delafossite LaCuO2 (R-3m), substitutional molybdenum impurity at the lanthanum site, sublattice concentration 1/13 by r2SCAN meta-GGA (remark: doubtful: it includes the strain energy of another functional's geometry) => energy of substitution 5.97 eV